* NbMnCo in Cmcm: r²SCAN calculated VBM–CBM gap 0.00 eV
* Pb2VO3F3 in Cm: r²SCAN formation energy from the elements -2.42 eV atom⁻¹